Calculated properties

[rMS-RPBEl] Lu2BiO2 [I4/mmm], (101) surface, 10.9 Å film (remark: doubtful): work function = 2.39 eV
[HSE06 hybrid DFT] RhPt2, film with its surfaces parallel to the (001) planes, about 12 Å thick, with Pd for the outermost Pt: work function = 5.14 eV
[r2SCAN+rVV10] NiCu4Al5 [No. 123], (101) surface plane, 5.8 Å film: work function = 4.36 eV
[WC] VNi2Al3 [No. 123], (110) surface plane, 3.9 Å film: work function = 4.23 eV
[r2SCAN meta-GGA] Mg4In3Ga2, film with its surfaces parallel to the (110) planes, about 8 Å thick (on the ordered crystal's own axes), with Cd for the outermost In: work function = 3.74 eV
[HSEsol] Sc4TiN5 [No. 139], (110) surface plane, 8.8 Å film (remark: doubtful): work function = 2.41 eV
[GGA-PBEsol] ZrIrCuAl [No. 216], (110) surface plane, 4.4 Å film: work function = 3.85 eV
[DFT-LDA] Sr2PdGa3 [No. 187], (11-20) surface plane, 8.7 Å film: work function = 3.56 eV
[r2SCAN meta-GGA] Ag8Al [I4/mmm], (100) surface, 4.3 Å film (remark: doubtful): work function = 4.15 eV
[HSE06 hybrid DFT] TiAg4 [No. 87], (100) surface plane, 12.8 Å film: work function = 4.25 eV
[GGA-PBEsol] Zr5AlPb2 [I4/mcm], (101) surface, 4.9 Å film: work function = 3.84 eV
[r2SCAN+SOC] TaPdZn2 [P4/mmm], (110) surface, 4.1 Å film (remark: doubtful: the k-mesh, or the interpolation on it, may be too coarse): work function = 4.34 eV